| Formula | Symmetry | Case | Theory | Remark | Lowest zone-centre optic mode frequency (negative when imaginary) [1/cm] |
|---|---|---|---|---|---|
| V5Cu | P4/mmm | - | SevenNet-l3i5 (machine-learned potential) | - | 93.28 |
| CuPtAl12 | R-3 | - | EAM (force field) | - | 82.38 |
| Mn2Fe3Ni2 | I4mm | - | MEAM (force field) | - | 72.71 |
| BaYCu2Sn2 | P-3m1 | - | PET-MAD-S 1.6 (machine-learned potential) | - | 54.06 |
| Na2AgAuS2 | P-6m2 | - | HSE | - | -27.77 |
| C7H8N4Se | P2_1 | - | rVV10 | - | 36.48 |
| Ti3Cu5 | P4/mmm | - | EAM (force field) | doubtful: it relaxed to a cell whose proportions differ from the given one's by over 8% | 91.81 |
| C6H8N2O2 | P2_1/c | under an applied pressure of 4 GPa | HSE06+D3(BJ) | - | 71.21 |
| Ca3Ag2In | P4/mmm | - | PET-OMat-S (machine-learned potential) | - | 58.74 |
| WFe2Ni | P4/mmm | - | r²SCAN | - | 157.9 |
| TaAu2 | Immm | - | vdW-DF3-opt1 | - | 84.36 |
| Zr3Cu4SiGe | P-6 | - | PET-OMAD-S (machine-learned potential) | - | 106.5 |
| NiAl2 | Fm-3m | - | PET-OMat-S (machine-learned potential) | - | 270.5 |
| Mg3SSe2 | P3m1 | - | PET-OMAD-S+D3(BJ) (machine-learned potential) | - | 25.03 |
| C6H12N2S4 | P-1 | under an applied pressure of 1 GPa | rVV10 | - | 75.93 |
| HfSiCSn | Pmm2 | - | MACE-MPA-0 (machine-learned potential) | - | -102.4 |
| Ba3V2O7 | I4/mmm | - | PET-OMat-S (machine-learned potential) | - | 65.01 |
| Cr3WTi2C6 | C2/m | - | SevenNet-0 (machine-learned potential) | - | -69.92 |
| krypton | P6_3/mmc | +2% [1-100] uniaxial strain | r2SCAN+D3(BJ) | - | 23.35 |
| germanium carbide | P6_3/mmc | -1.2% [0001] uniaxial strain | r2SCAN+rVV10 | - | 49.84 |
| Co2PtCu | P4mm | - | DFT-LDA | - | 116.9 |
| Pb2Zn3SeTe4 | Immm | - | SevenNet-0 (machine-learned potential) | - | -102.6 |
| CoPdNi6 | P-6m2 | - | EAM (force field) | - | 110.6 |
| Al2PoTe2 | Imm2 | - | optB88-vdW | - | 27.07 |